compound & case & method & remark & segregation energy from a substitutional site in bulk NiSi2 (negative if bound) [eV] \\
\hline
Cu occupying a Ni site at the coincidence-site-lattice Σ5 (310)[001] symmetric tilt boundary in fluorite NiSi2 & substituting for Ni 0.9 Å from the boundary plane, one solute atom per 0.92 nm² & r2SCAN & not checked against measurements & -0.54 \\